DFT results

At the r2SCAN with HSE06 band edges level, a Si-on-C antisite in 15R-SiC (Wyckoff position 3a (0, 0, 0.05)) shows a transition level above valence band (+1/0) of 0.59 eV and a transition level below conduction band (+1/0) of 2.27 eV.
At the r2SCAN+U level, the (100) facet of C1 O5 Ti4 (C2/m) (TiO2-terminated, with Ti2CO beneath) shows an outer atoms move out from slab middle (O) of -0.04 Å and an outer atoms move out from slab middle (Ti) of -0.15 Å.
At the r2SCAN level, the (01-11) facet of La6 S14 Ti3 (P3) (terminated by half a plane of LaS, with LaS and S beneath and, on the other side, terminated by half a plane of LaS, with La beneath) shows a mean surface energy of 0.62 J/m², a filled surface states above valence top of 0.24 eV and a mean tensile surface stress averaged over directions of 0.2 N/m.
According to r2SCAN, the (0001) facet of Gd1 H3 (P63/mmc) (H-terminated, with GdH beneath) has a tensile surface stress averaged over directions of 1.3 N/m.
According to r2SCAN with HSE06 band edges, substitutional N on the O site in Ba1 O6 Ta2 (P-31m) (in the growth limit that most favours this defect) (remark: further charges may be stable) has a formation energy with Fermi level in mid gap of 1.50 eV.
According to r2SCAN+rVV10 with HSE06 band edges, Mg2SnSiAs4 (I-4) has a p type limit above valence band of 0.44 eV and a n type limit below conduction band of 0.25 eV.
At the r2SCAN with HSE06 band edges level, substitutional Li on the Mg site in β-MgSO4 (remark: further charges may be stable) shows a transition level above valence band (0/-1) of 1.85 eV and a transition level below conduction band (0/-1) of 5.99 eV.
According to r2SCAN with HSE06 band edges, Ca3Ge4 (P63/m) has a p type limit above valence band of -0.25 eV and a n type limit below conduction band of -0.25 eV.
At the r2SCAN level, the (100) facet of brownmillerite-type Ca2MnAlO5 (terminated by half a plane of O, with Ca beneath) shows a work function of 3.95 eV.
At the r2SCAN level, the (101) facet of Be2 Se3 Zn1 (Cc) (Se-terminated, with ZnBe2Se beneath, from the bulk band edges) shows an electron affinity of 2.90 eV.
At the r2SCAN+rVV10 with HSE06 band edges level, substitutional N on the Te site in Cd1 Te2 Zn1 (Cm) (Wyck. 2a, frac. coords. 0.68 0 0.53, most defect-favoring growth limit) shows a formation energy with Fermi level in mid gap of 2.12 eV.
According to r2SCAN with HSE06 band edges, P vacancy in Pb4O(BO3)(PO4) (P21/c) has a unpaired electrons (charge +2) of 1, a unpaired electrons (charge +1) of 0.00, a unpaired electrons (charge 0) of 1, a unpaired electrons (charge -1) of 0.00, a unpaired electrons (charge -4) of 1 and a unpaired electrons (charge -5) of 0.00.
According to r2SCAN+U, the (001) surface of HfV2O6 (C2/m) (ending in O over V, from the bulk band edges) has an electron affinity of 4.03 eV.
According to r2SCAN with HSE06 band edges, Mg on Cu's site in CuNb3O8 (P21/c) (remark: further charges may be stable) has a transition level above valence band (+1/0) of 1.51 eV and a transition level below conduction band (+1/0) of 0.26 eV.
At the r2SCAN level, the (0001) facet of B1 O3 P1 Sr3 (P63/mmc) (terminated by half a plane of P, with Sr beneath) shows a surface energy of 1.17 J/m2.
According to r2SCAN, a pair made of substitutional La on the Hf site and substitutional Zr on the Hf site in ferroelectric orthorhombic HfO2 (remark: the host may rearrange around La_Hf–Zr_Hf(+1)) has a transition level above valence band (+1/0) of -0.02 eV.